DFT results

| formula | space group | case | theory | remark | defect pairing energy (negative when pairing is favourable) [eV] |
|---|---|---|---|---|---|
| Ca2In4O7N | P1 | far pair | r2SCAN | doubtful: it includes the strain energy of another functional's geometry | -0.029 |
| ordered Ga3.5Al3.5O6F | R-3 | far pair | SevenNet-l3i5 (machine-learned potential) | - | 0.412 |
| In4Al7GeP12 | P1 | close pair | SOGGA | doubtful: it includes the strain energy of another functional's geometry | -0.255 |
| Sr9LaPd4In2 | P1 | middle pair | r²SCAN+SOC | doubtful: it includes the strain energy of another functional's geometry | 0.040 |
| Ta16V2N9 | C2/m | middle pair | BEEF-vdW | doubtful: it includes the strain energy of another functional's geometry | -0.011 |
| Ti9Ge2Te16 | R3m | far pair | r2SCAN | doubtful: it includes the strain energy of another functional's geometry | 0.146 |
| In3Ga6As8Te | Cm | middle pair | r²SCAN+rVV10 | doubtful | 0.191 |
| AlZn5SeTe5 | Aem2 | middle pair | r²SCAN+D4 | doubtful | 0.047 |
| ordered Hf0.25Zr1.75S | P-3m1 | middle pair | HSE06 | doubtful: it includes the strain energy of another functional's geometry | 0.000 |
| K8Au2TeCl5 | Cmmm | far pair | HSE06 | doubtful: it includes the strain energy of another functional's geometry | -0.383 |
| Cr15Sb | I41/amd | far pair | PET-OMat-S (machine-learned potential) | doubtful: the cell, or its vacuum, may be too small for this result | -0.033 |
| In2Al9GeAs2Sb10 | Cm | far pair | PBEsol | - | 0.150 |
| LaPd4Zn7Ga | P1 | middle pair | HSEsol | doubtful: it includes the strain energy of another functional's geometry | 0.016 |
| CdCu5As2S6Se2 | Pm | far pair | HSE06 | doubtful: it includes the strain energy of another functional's geometry | -0.230 |
| Pb4Sn4Se2SbTe5 | Cm | far pair | r2SCAN | doubtful: the cell may not be fully relaxed | 0.225 |
| AlFe9Si6 | P1 | middle pair | PBEsol | doubtful: the reference from which the result counts may be unsound | 0.930 |
| CdIn5Ga2As6Sb2 | P1 | close pair | PBEsol | doubtful | 0.082 |
| Ga19Sn2P15Sb6 | Cm | far pair | r2SCAN | doubtful | 0.103 |
| Sc7SnO12 | P1 | middle pair | MACE-MPA-0 (machine-learned potential) | - | 0.500 |
| Mg2Zn5CdSe8 | P-42m | middle pair | PET-OMAD-S (machine-learned potential) | - | -0.041 |
| Ge9S9AsSe8 | - | freestanding sheet, middle pair | HSE06 | doubtful: it includes the strain energy of another functional's geometry | -0.917 |
| MnMo5Ru2C4N4 | Cm | middle pair | r²SCAN+SOC | doubtful: the cells may differ in a second way, such as a distortion that only some of them made, so their differences needn't come from the stated change | -0.645 |
| Ni7AgB4 | Immm | close pair | AM05 | doubtful: it includes the strain energy of another functional's geometry | -0.047 |
| ordered In3Ga6As1.5Sb6.5Bi | P3 | far pair | r2SCAN | doubtful: the reference from which the result counts may be unsound | -0.059 |